Calculated properties

[r2SCAN with semicore states] a-In–Ga–Zn–O with cation ratio In:Ga:Zn = 2:3:1, O atom (bonded to 1 In and 2 Ga at 1.86 to 2.24 Å), defect-free, quenched sample 4 (remark: such values missed their lab check; a learned potential made the glass): quadrupole coupling C_Q of ¹⁷O = 5.75 MHz